{"compound": "Li4Ag4Au", "space_group": "I4/mmm, #139", "method": "r²SCAN", "field gradient Vzz (Au) [×10²¹ V/m²]": 26.9, "field gradient's asymmetry (Au)": 0.00, "quadrupole coupling size (Au) [MHz]": 356, "highest NQR line (Au) [MHz]": 178}
{"compound": "AgHgCl4", "space_group": "P21/c, #14", "method": "r²SCAN+rVV10", "field gradient Vzz (Ag) [×10²¹ V/m²]": -7.96, "field gradient's asymmetry (Ag)": 0.42, "field gradient Vzz (Hg) [×10²¹ V/m²]": -47.6, "field gradient's asymmetry (Hg)": 0.37, "quadrupole coupling size (Hg) [MHz]": 446, "highest NQR line (Hg) [MHz]": 228}
{"compound": "SrMg2AuSn", "space_group": "I4mm, #107", "method": "r²SCAN", "field gradient Vzz (Mg) [×10²¹ V/m²]": -0.09}
{"compound": "C6H10HgO2", "space_group": "P21/c, #14", "method": "r²SCAN+rVV10", "field gradient Vzz (Hg) [×10²¹ V/m²]": -90.6, "field gradient's asymmetry (Hg)": 0.13, "quadrupole coupling size (Hg) [MHz]": 848, "highest NQR line (Hg) [MHz]": 425}
{"compound": "WOs3", "space_group": "P63/mmc, #194", "method": "r²SCAN", "field gradient Vzz (Os) [×10²¹ V/m²]": -8.36, "field gradient's asymmetry (Os)": 0.34, "quadrupole coupling size (Os) [MHz]": 174, "highest NQR line (Os) [MHz]": 88.5}
{"compound": "Y4IrPd2", "space_group": "R-3m, #166", "method": "r²SCAN", "field gradient Vzz (Ir) [×10²¹ V/m²]": 3.21, "field gradient's asymmetry (Ir)": 0.00, "quadrupole coupling size (Ir) [MHz]": 63.4, "highest NQR line (Ir) [MHz]": 31.7}
{"compound": "Sr2HgBiP", "space_group": "P21/m, #11", "method": "r²SCAN+rVV10", "field gradient Vzz (Hg) [×10²¹ V/m²]": 52.6, "field gradient's asymmetry (Hg)": 0.58, "quadrupole coupling size (Hg) [MHz]": 492, "highest NQR line (Hg) [MHz]": 259}
{"compound": "Y3C", "space_group": "R-3m, #166", "method": "r²SCAN", "field gradient Vzz (C) [×10²¹ V/m²]": 0.58, "field gradient's asymmetry (C)": 0.00}